Simulation summary

formula, space group, case, theory, remark, formation energy [eV per atom]
Sc5S6, C2/m, -, DFT-r2SCAN, -, -2.22
YNiGeSi, "Cmcm, orthorhombic", -, DFT-r2SCAN, -, -0.86
Pd2Pt6Ga, "Imm2, orthorhombic", -, DFT-HSE06, -, -0.30
Lu2Rh5B4, Fmmm, -, r²SCAN+SOC, -, -0.76
Ti5IrGa2, "I4/mmm, tetragonal", -, MS-B86bl, -, -0.53
SrBa2Te3, "P-3m1, trigonal", -, PET-OMat-S (machine-learned potential), -, -1.78
VMnCoGe, "P4mm, tetragonal", -, MACE-MPA-0 (machine-learned potential), -, -0.22
SnSTe, "Pmna, orthorhombic", -, r²SCAN+rVV10, -, -0.29
Sc6PtTe2, "P-62m, hexagonal", -, WC, doubtful: it includes the strain energy of another functional's geometry, -0.91
ScHf2Ru9, "R-3m, rhombohedral", -, OFR2, doubtful: it includes the strain energy of another functional's geometry, -0.14
CoMo2Si2, "C2/m, monoclinic", -, TM, doubtful: it includes the strain energy of another functional's geometry, -0.45
TiNb2WC4, "R3m, rhombohedral", -, DFT-PBEsol, -, -0.55
PdZn4, "Immm, orthorhombic", -, BEEF-vdW, -, -0.23
V4N, "Pm-3m, cubic", -, DFT-PBEsol, -, -0.55
Sc2CoGa, "P4/mmm, tetragonal", -, DFT-PBEsol, -, -0.52
Cu4Si2SeSTe4, "Cm, monoclinic", -, DFT (LDA), doubtful: it includes the strain energy of another functional's geometry, -0.12
Mg3PtGa3Ge2, "P-62m, hexagonal", -, SCAN+rVV10, -, -0.45
Rh8Al5Ga3, "P1, triclinic", "P1 ordered phase, 58% dissimilar pairs", PET-OMAD-S+D3(BJ) (machine-learned potential), -, -0.82
Ir6NiRu, "Cmmm, orthorhombic", -, MACE-MPA-0 (machine-learned potential), -, 0.00
TiSn2Te6, "R-3, rhombohedral", -, HSE06+D3(BJ), doubtful: it includes the strain energy of another functional's geometry, -0.30
Ga6NP5, "P3m1, trigonal", -, DFT-HSE06, doubtful: it includes the strain energy of another functional's geometry, -0.38
MgAt2, "I-42d, tetragonal", -, DFT-HSE06, -, -1.30
Na4K2I5Cl, "C2/m, monoclinic", -, AM05, doubtful: it includes the strain energy of another functional's geometry, -1.59
PdNiSi, "P4/nmm, tetragonal", -, r²SCAN+rVV10, -, -0.66
HfTiTe4, "P-1, triclinic", -, DFT-r2SCAN, doubtful: it includes the strain energy of another functional's geometry, -0.90
Mo3NbCN2, "Imm2, orthorhombic", -, DFT-r2SCAN, -, -0.46
filled skutterudite LaRu4Sb12, -, -, PET-OMat-S (machine-learned potential), -, -0.34
CaCu, "P63/mmc, hexagonal", -, DFT-HSE06, -, -0.09
WCo12, Im-3, -, DFT-PBEsol, -, 0.23
MnBi2O6, "P-31m, trigonal", -, DFT-PBEsol, -, -1.02
NiRh2S4, "Fd-3m, cubic", -, DFT-r2SCAN, -, -0.59
Rb2NbBr4I2, "I4/mmm, tetragonal", -, DFT (LDA), doubtful: it includes the strain energy of another functional's geometry, -1.47